## wurtzite ZnO co-doped with Na (16.7% of cation sites) and Ga (16.7% of cation sites), stress-free, Zn₃₂Na₈Ga₈O₄₈ SQS supercell, one configuration
r2SCAN meta-GGA results
remark: not checked against measurements
thickness-extensional coupling factor squared, k_t²: 8.5 %

## wurtzite Al₀.₆₇Sc₀.₃₃N with 12.5% La on the cation sublattice, stress-free, Al₂₆Sc₁₆La₆N₄₈ SQS supercell, one configuration
r2SCAN meta-GGA results
remark: the same calculation in r2SCAN+rVV10 missed its lab check
thickness-extensional coupling factor squared, k_t²: 13.3 %

## wurtzite GaN with 8.33% Lu on the cation sublattice, (0001)-oriented film at -1% biaxial strain, single Ga₄₄Lu₄N₄₈ special quasirandom structure
DFT-LDA results
remark: not checked against measurements
thickness-extensional coupling factor squared, k_t²: 2.0 %

## wurtzite Al0.83Sc0.17N with La on 2.08% of the cation sites, stress-free, one quasi-random Al39Sc8LaN48 cell
DFT (PBEsol) results
remark: the same calculation in r2SCAN+rVV10 missed its lab check
thickness-extensional coupling factor squared, k_t²: 13.3 %

## w-ZnO with 8.33% La and 4.17% compensating vacancies on the cation sublattice, stress-free, Zn₄₂La₄O₄₈ SQS supercell, one configuration
HSE06 hybrid DFT results
remark: not checked against measurements
thickness-extensional coupling factor squared, k_t²: 6.2 %

## wurtzite GaN with Gd on 16.7% of the cation sites, (0001) film at +2% biaxial strain, one quasi-random Ga40Gd8N48 cell
r2SCAN meta-GGA results
remark: not checked against measurements
thickness-extensional coupling factor squared, k_t²: 6.8 %

## wurtzite GaN co-doped with Sr (12.5% of cation sites) and Hf (12.5% of cation sites), stress-free, Ga₃₆Sr₆Hf₆N₄₈ SQS supercell, one configuration
HSE06 hybrid DFT results
remark: not checked against measurements
thickness-extensional coupling factor squared, k_t²: 2.9 %

## wurtzite AlN co-doped with Ca (4.17% of cation sites) and Zr (4.17% of cation sites), stress-free, Al₄₄Ca₂Zr₂N₄₈ SQS supercell, one configuration
DFT-LDA results
remark: the same calculation in r2SCAN+rVV10 missed its lab check
thickness-extensional coupling factor squared, k_t²: 10.7 %